| Crystal | Symmetry | Method | Calculated largest gap near EF [eV] | Calculated energy separation between the highest filled and lowest empty states [eV] |
|---|---|---|---|---|
| Zn₅SSe₂Te₂ | Cm | r²SCAN0 | 2.945 | 2.945 |